Computed values

At the r2SCAN level, boron incorporated on the silicon sublattice (BSi) in sinoite (Si2N2O) (q = -1, point group C1) shows a bond length B-O (at the defect) of 1.487 Å and a net spin moment of 0 μB.